| crystal | space group | theory | ΔE_f [eV atom⁻¹] |
|---|---|---|---|
| TlLaS4 | No. 125 | r²SCAN | -1.16 |
| KNi2TeSe | No. 123 | r²SCAN | -0.55 |